First-principles data

Task: estimate the harmonic transition-state theory on rev-vdW-DF2 result for the reaction of adsorbed Pt(cod) with adsorbed O to give adsorbed Pt and adsorbed cyclo[CH(O)CH2CH2CHCHCH2CH2CH] on Pt(111) (cod: 1,5-cyclooctadiene) (remark: this method missed its lab check on barriers; the saddle is only one stage's, and another may be higher; DFT didn't follow the whole path).
Answer: log10 of the forward rate constant in s⁻¹ at 200 °C, per site at unit coverages -15.0, log10 of the forward rate constant in s⁻¹ at 300 °C, per site at unit coverages -10.3, log10 of the forward rate constant in s⁻¹ at 400 °C, per site at unit coverages -7.1 and log10 kb (s⁻¹ per site, unit coverages) at 300 °C 2.6

Q: What does harmonic transition-state theory on r2SCAN+rVV10//rev-vdW-DF2 give for the elementary step SiCl2N(CH3)2* + * → N(CH3)2* + SiCl2* on Si-terminated Mo5Si3(110) (remark: the same calculation in rev-vdW-DF2 missed its lab check on barriers)?
A: The log10 of the forward rate coefficient in s⁻¹ at 200 °C is 7.1, the log10 of the forward rate coefficient in s⁻¹ at 300 °C is 8.3, the log10 of the forward rate coefficient in s⁻¹ at 400 °C is 9.2 and the log10 kb (s⁻¹ per site, unit coverages) at 300 °C is 2.8.

Q: What does harmonic transition-state theory on optB88-vdW//rev-vdW-DF2 give for IrCl(CO)3* + O* → IrCl(CO)2* + CO2* over Ir(111) at an O precoverage of 7.8 per nm² (1.03 nm² cell) (remark: the same calculation in rev-vdW-DF2 missed its lab check on clean surfaces' barriers; the barrier may be too high, as the path starts above the reactants' lowest state; the layer rearranges into a higher form than its reference, and a lower one may exist; the barrier may be too low, as DFT didn't follow the whole path; a lower path may have been missed; DFT didn't follow the whole path; may be too fast, as any rise to the separated fragments isn't counted)?
A: The log10 of the forward rate constant in s⁻¹ at 200 °C, per site at unit coverages is 1.5, the log10 of the forward rate constant in s⁻¹ at 300 °C, per site at unit coverages is 3.6 and the log10 of the forward rate constant in s⁻¹ at 400 °C, per site at unit coverages is 5.0.

Q: What does harmonic transition-state theory on rev-vdW-DF2 give for the reaction Rh(acac)(cod)* → Rh(cyclo[CH2CH2CHCHCH2CHCHCH])(acac)* + H* on Rh(100) (acac: acetylacetonate, cod: 1,5-cyclooctadiene) (remark: this method missed its lab check on barriers)?
A: The log10 of the forward rate coefficient in s⁻¹ at 200 °C is 8.7, the log10 of the forward rate coefficient in s⁻¹ at 300 °C is 9.5, the log10 of the forward rate coefficient in s⁻¹ at 400 °C is 10.0, the log10 kb (s⁻¹ per site, unit coverages) at 300 °C is 5.9 and the base-10 logarithm of the reactive sticking coefficient at 300 °C is 0.0.

Task: estimate the harmonic transition-state theory on r2SCAN+rVV10//rev-vdW-DF2 result for Cu(CF3C(O)CC(CF3)O)(ads) → Cu(ads) + CF3C(O)CC(CF3)O(ads) on θ-CuAl2(101) (Al/Cu-terminated) (remark: the same calculation in rev-vdW-DF2 missed its lab check on barriers; an earlier saddle may be higher).
Answer: log10 of the forward rate coefficient in s⁻¹ at 200 °C 6.4, log10 of the forward rate coefficient in s⁻¹ at 300 °C 7.4, log10 of the forward rate coefficient in s⁻¹ at 400 °C 8.2 and log10 kb (s⁻¹ per site, unit coverages) at 300 °C 5.8

Q: What does harmonic transition-state theory on r2SCAN+rVV10//rev-vdW-DF2 give for the reaction SiH3CH3* → SiH2CH3* + H* on Si-terminated CoSi2(111) precovered with 0.7 iPr-dad per nm² (1.49 nm² cell, iPr-dad: 1,4-diisopropyl-1,4-diazabutadiene) (remark: the same calculation in rev-vdW-DF2 missed its lab check on clean surfaces' barriers; DFT didn't follow the whole path; an earlier saddle may be higher)?
A: The log10 of the forward rate coefficient in s⁻¹ at 200 °C is 13.0, the log10 of the forward rate coefficient in s⁻¹ at 300 °C is 13.1, the log10 of the forward rate coefficient in s⁻¹ at 400 °C is 13.1 and the log10 kb (s⁻¹ per site, unit coverages) at 300 °C is 3.5.

Task: estimate the harmonic transition-state theory on rev-vdW-DF2 result for CH3CCH(ads) → CH2CCH(ads) + H(ads) on Al-terminated Ni2Al3(10-11) (remark: this method missed its lab check on barriers).
Answer: log10 of the forward rate coefficient in s⁻¹ at 200 °C 2.1, log10 of the forward rate coefficient in s⁻¹ at 300 °C 4.0, log10 of the forward rate coefficient in s⁻¹ at 400 °C 5.3, log10 kb (s⁻¹ per site, unit coverages) at 300 °C 2.4 and base-10 logarithm of the reactive sticking coefficient at 300 °C 0.0

Task: estimate the harmonic transition-state theory on optB88-vdW//rev-vdW-DF2 result for the reaction SiCH3* + H* → CH4* + Si* on Si-terminated HfSi(210) (axes b < c < a) (remark: the same calculation in rev-vdW-DF2 missed its lab check on barriers; a lower path, on which other bonds change too, may exist).
Answer: log10 of the forward rate constant in s⁻¹ at 200 °C, per site at unit coverages -7.7, log10 of the forward rate constant in s⁻¹ at 300 °C, per site at unit coverages -4.1, log10 of the forward rate constant in s⁻¹ at 400 °C, per site at unit coverages -1.5 and log10 kb (s⁻¹ per site, unit coverages) at 300 °C -7.2

Q: What does harmonic transition-state theory on rev-vdW-DF2 give for the reaction Ni(EtCp)2* → Ni(EtCp)* + (EtCp)* on Ni/Si-terminated NiSi(111) precovered with 3.9 CH3 per nm² (1.54 nm² cell) (remark: this method missed its lab check on clean surfaces' barriers; a lower path may have been missed; DFT didn't follow the whole path; may be too fast, as any rise to the separated fragments isn't counted)?
A: The log10 of the forward rate coefficient in s⁻¹ at 200 °C is 0.1, the log10 of the forward rate coefficient in s⁻¹ at 300 °C is 2.3 and the log10 of the forward rate coefficient in s⁻¹ at 400 °C is 3.9.

Q: What does harmonic transition-state theory on rev-vdW-DF2 give for the reaction Ru(CH2CHCHCH2)(PhEt)* + O* → Ru(cyclo[C(CH2CH2)CHCHCHCHCH])(CH2CHCHCH2)* + OH* on Ru(10-15) precovered with 5.9 O per nm² (1.69 nm² cell, PhEt: ethylbenzene) (remark: this method missed its lab check on clean surfaces' barriers; the layer rearranges into a higher form than its reference, and a lower one may exist; the search may have missed a lower arrangement of the layer; may be too fast, as any rise to the separated fragments isn't counted; further bonds break past the saddle)?
A: The log10 of the forward rate constant in s⁻¹ at 200 °C, per site at unit coverages is -1.7, the log10 of the forward rate constant in s⁻¹ at 300 °C, per site at unit coverages is 0.6 and the log10 of the forward rate constant in s⁻¹ at 400 °C, per site at unit coverages is 2.2.

Task: estimate the harmonic transition-state theory on RPBE//rev-vdW-DF2 result for the decomposition of surface-bound NH3 to surface-bound NH2 and H on Mo(321) with 7.2 coadsorbed Br atoms per nm² (1.11 nm² cell).
Answer: log10 of the forward rate coefficient in s⁻¹ at 200 °C 3.7, log10 of the forward rate coefficient in s⁻¹ at 300 °C 5.3, log10 of the forward rate coefficient in s⁻¹ at 400 °C 6.4 and log10 kb (s⁻¹ per site, unit coverages) at 300 °C -2.0

Task: estimate the harmonic transition-state theory on r2SCAN+rVV10//rev-vdW-DF2 result for the reaction CHC* → CH* + C* on Al/Ru-terminated RuAl(110) (remark: the same calculation in rev-vdW-DF2 missed its lab check on barriers; the slab's lower magnetic state isn't used).
Answer: log10 of the forward rate coefficient in s⁻¹ at 200 °C 1.1, log10 of the forward rate coefficient in s⁻¹ at 300 °C 3.2, log10 of the forward rate coefficient in s⁻¹ at 400 °C 4.7 and log10 kb (s⁻¹ per site, unit coverages) at 300 °C -3.0